TiO$_2$ in the rutile structure with Ti partially replaced by Al and Ta (1 and 1, respectively, in 8 formula units), lowest arrangement found, (110) film at +2% biaxial strain, space group P1, the ideal rutile cell's axes a ≤ b / PBEsol on r2SCAN+rVV10 geometries (remark: this method missed its lab check; for one orientation of the dopants) / ion-clamped dielectric constant in the a direction 6.45 / clamped-ion permittivity along the b axis 6.45 / optical-frequency dielectric constant for E ∥ c 7.48
MgO in the rock-salt structure with Be occupying 1 of the 16 Mg sites in the cell, (111) film at -1% biaxial strain, space group Cm, pseudocubic axes a ≤ b ≤ c / PBEsol on r2SCAN+rVV10 geometries (remark: this method missed its lab check) / ion-clamped dielectric constant in the a direction 3.16 / clamped-ion permittivity along the b axis 3.16 / optical-frequency dielectric constant for E ∥ c 3.17
Hf-alloyed BaTiO$_3$ perovskite with 5 Hf on the Ti sublattice per 8 formula units, one quasi-random cell, stress-free, space group Pm, pseudocubic axes a ≤ b ≤ c / DFT (LDA) (remark: the same calculation in PBEsol on the r2SCAN+rVV10 structure missed its lab check) / ion-clamped dielectric constant in the a direction 5.24 / clamped-ion permittivity along the b axis 5.10 / optical-frequency dielectric constant for E ∥ c 5.10
perovskite SrTiO$_3$ with 1 Mg substituting for Ti and 1 O vacancy per 4 formula units, lowest arrangement found, stress-free, space group Pm, pseudocubic axes a ≤ b ≤ c / DFT (PBEsol) (remark: the same calculation in PBEsol on the r2SCAN+rVV10 structure missed its lab check) / ion-clamped dielectric constant in the a direction 5.09 / clamped-ion permittivity along the b axis 5.07 / optical-frequency dielectric constant for E ∥ c 4.96
perovskite SrTiO$_3$ with 6 Sr replaced by Y and 6 Ti by Al in a supercell of 8 formula units, one quasi-random cell, stress-free, space group Pm, pseudocubic axes a ≤ b ≤ c / DFT (LDA) (remark: the same calculation in PBEsol on the r2SCAN+rVV10 structure missed its lab check) / ion-clamped dielectric constant in the a direction 4.60 / clamped-ion permittivity along the b axis 4.67 / optical-frequency dielectric constant for E ∥ c 4.55
SrHfO$_3$ in its perovskite form, (001) film at -3% biaxial strain, space group I4/mcm, pseudocubic axes a ≤ b / DFT (LDA) (remark: the same calculation in PBEsol on the r2SCAN+rVV10 structure missed its lab check; its symmetry isn't settled) / ion-clamped dielectric constant in the a direction 4.46 / clamped-ion permittivity along the b axis 4.46 / optical-frequency dielectric constant for E ∥ c 4.60
CaHfO$_3$ in its perovskite form, (001) film at -1% biaxial strain, space group P21/m, pseudocubic axes a ≤ b / DFT (PBEsol) (remark: the same calculation in PBEsol on the r2SCAN+rVV10 structure missed its lab check) / ion-clamped dielectric constant in the a direction 4.46 / clamped-ion permittivity along the b axis 4.39 / optical-frequency dielectric constant for E ∥ c 4.48
perovskite SrTiO$_3$ with 1 Sr replaced by La and 1 O by N in a supercell of 4 formula units, lowest arrangement found, stress-free, space group P1, pseudocubic axes a ≤ b ≤ c / DFT (LDA) (remark: the same calculation in PBEsol on the r2SCAN+rVV10 structure missed its lab check) / ion-clamped dielectric constant in the a direction 6.56 / clamped-ion permittivity along the b axis 6.55 / optical-frequency dielectric constant for E ∥ c 7.60
Ba-alloyed SrTiO$_3$ perovskite with 4 Ba on the Sr sublattice per 8 formula units, one quasi-random cell, (001) film at -2% biaxial strain, space group P42mc, pseudocubic axes a ≤ b / PBEsol on r2SCAN+rVV10 geometries (remark: this method missed its lab check; for one orientation of the dopants) / ion-clamped dielectric constant in the a direction 6.24 / clamped-ion permittivity along the b axis 6.24 / optical-frequency dielectric constant for E ∥ c 5.44
8-formula-unit anatase TiO$_2$ cell containing 2 Ca_Ti and 2 oxygen vacancies (V_O), lowest arrangement found, stress-free, space group P-1, the ideal anatase cell's axes a ≤ b / DFT (LDA) (remark: the same calculation in PBEsol on the r2SCAN+rVV10 structure missed its lab check; the anatase cell is probably only metastable; the anatase cell is partly reconstructed) / ion-clamped dielectric constant in the a direction 4.49 / clamped-ion permittivity along the b axis 4.26 / optical-frequency dielectric constant for E ∥ c 4.65
rutile TiO2 with 1 La for Ti and 1 F for O in 8 formula units, lowest arrangement found, stress-free, space group P1, the ideal rutile cell's axes a ≤ b / PBEsol on r2SCAN+rVV10 geometries (remark: this method missed its lab check; the rutile cell is partly reconstructed) / ion-clamped dielectric constant in the a direction 5.48 / clamped-ion permittivity along the b axis 5.46 / optical-frequency dielectric constant for E ∥ c 6.30
RP-type layered perovskite Sr$_5$Ti$_4$O$_{13}$, (001) film clamped to the lattice of SrVO3, space group Ccce, the ideal Ruddlesden-Popper cell's axes a ≤ b / PBEsol on r2SCAN+rVV10 geometries (remark: this method missed its lab check) / ion-clamped dielectric constant in the a direction 5.92 / clamped-ion permittivity along the b axis 5.92 / optical-frequency dielectric constant for E ∥ c 5.60
rutile TiO$_2$ with 2 Sc_Ti and 1 V_O per 16-f.u. cell, lowest arrangement found, stress-free, space group P1, the ideal rutile cell's axes a ≤ b / DFT (LDA) (remark: the same calculation in PBEsol on the r2SCAN+rVV10 structure missed its lab check; the rutile cell can't hold a distortion that may lower it) / ion-clamped dielectric constant in the a direction 6.56 / clamped-ion permittivity along the b axis 6.55 / optical-frequency dielectric constant for E ∥ c 7.62
Ba-alloyed SrTiO$_3$ perovskite with 6 Ba on the Sr sublattice per 8 formula units, one quasi-random cell, stress-free, space group Cm, pseudocubic axes a ≤ b ≤ c / DFT (PBEsol) (remark: the same calculation in PBEsol on the r2SCAN+rVV10 structure missed its lab check) / ion-clamped dielectric constant in the a direction 6.11 / clamped-ion permittivity along the b axis 6.05 / optical-frequency dielectric constant for E ∥ c 6.05
Ruddlesden-Popper Sr$_3$Ti$_2$O$_7$ supercell (2 f.u.) in which Pb replaces 4 of the Sr atoms, lowest arrangement found, stress-free, space group P-1, the ideal Ruddlesden-Popper cell's axes a ≤ b / DFT (PBEsol) (remark: the same calculation in PBEsol on the r2SCAN+rVV10 structure missed its lab check; functionals give different space groups) / ion-clamped dielectric constant in the a direction 7.02 / clamped-ion permittivity along the b axis 6.41 / optical-frequency dielectric constant for E ∥ c 6.84
LaScO$_3$ in its perovskite form, (001) film at -3% biaxial strain, space group P21/m, pseudocubic axes a ≤ b / DFT (PBEsol) (remark: the same calculation in PBEsol on the r2SCAN+rVV10 structure missed its lab check) / ion-clamped dielectric constant in the a direction 5.17 / clamped-ion permittivity along the b axis 5.01 / optical-frequency dielectric constant for E ∥ c 5.16
RP-type layered perovskite Ca$_2$HfO$_4$, stress-free, space group Pbca, the ideal Ruddlesden-Popper cell's axes a ≤ b / DFT (LDA) (remark: the same calculation in PBEsol on the r2SCAN+rVV10 structure missed its lab check) / ion-clamped dielectric constant in the a direction 4.10 / clamped-ion permittivity along the b axis 4.10 / optical-frequency dielectric constant for E ∥ c 4.02
MgO in the rock-salt structure with Be occupying 4 of the 16 Mg sites in the cell, one quasi-random cell, (111) film at 0% biaxial strain, space group P1, pseudocubic axes a ≤ b ≤ c / DFT (PBEsol) (remark: the same calculation in PBEsol on the r2SCAN+rVV10 structure missed its lab check; for one orientation of the dopants) / ion-clamped dielectric constant in the a direction 3.19 / clamped-ion permittivity along the b axis 3.20 / optical-frequency dielectric constant for E ∥ c 3.19
rutile cell of 8 TiO$_2$ formula units in which tin replaces 1 of the titanium atoms, stress-free, space group C2/m, the ideal rutile cell's axes a ≤ b / DFT (PBEsol) (remark: the same calculation in PBEsol on the r2SCAN+rVV10 structure missed its lab check) / ion-clamped dielectric constant in the a direction 6.68 / clamped-ion permittivity along the b axis 6.68 / optical-frequency dielectric constant for E ∥ c 8.01
(Bi, F) co-doped anatase TiO$_2$ (1 Bi_Ti + 1 F_O in 8 f.u.), lowest arrangement found, stress-free, space group Cm, the ideal anatase cell's axes a ≤ b / PBEsol on r2SCAN+rVV10 geometries (remark: this method missed its lab check; functionals give different space groups) / ion-clamped dielectric constant in the a direction 6.05 / clamped-ion permittivity along the b axis 6.69 / optical-frequency dielectric constant for E ∥ c 6.24
rutile TiO$_2$ with 2 Al_Ti and 1 V_O per 8-f.u. cell, lowest arrangement found, (110) film at -1% biaxial strain, space group Cm, the ideal rutile cell's axes a ≤ b / DFT (PBEsol) (remark: the same calculation in PBEsol on the r2SCAN+rVV10 structure missed its lab check) / ion-clamped dielectric constant in the a direction 5.43 / clamped-ion permittivity along the b axis 5.43 / optical-frequency dielectric constant for E ∥ c 6.37
SrTiO$_3$ in its perovskite form, (111) film at -0.5% biaxial strain, space group P-1, pseudocubic axes a ≤ b ≤ c / PBEsol on r2SCAN+rVV10 geometries (remark: this method missed its lab check; its symmetry isn't settled) / ion-clamped dielectric constant in the a direction 6.31 / clamped-ion permittivity along the b axis 6.33 / optical-frequency dielectric constant for E ∥ c 6.34
Ca-alloyed BaTiO$_3$ perovskite with 2 Ca on the Ba sublattice per 8 formula units, one quasi-random cell, stress-free, space group P4mm, pseudocubic axes a ≤ b ≤ c / PBEsol on r2SCAN+rVV10 geometries (remark: this method missed its lab check) / ion-clamped dielectric constant in the a direction 6.27 / clamped-ion permittivity along the b axis 6.27 / optical-frequency dielectric constant for E ∥ c 5.54
TiO$_2$/HfO$_2$ superlattice (rutile phase, (001) stacking), 2 and 1 cation planes in turn, stress-free, space group P21/c, the ideal rutile cell's axes a ≤ b / PBEsol on r2SCAN+rVV10 geometries (remark: this method missed its lab check; the rutile cell can't hold a distortion that may lower it; functionals give different space groups) / ion-clamped dielectric constant in the a direction 6.31 / clamped-ion permittivity along the b axis 6.36 / optical-frequency dielectric constant for E ∥ c 7.26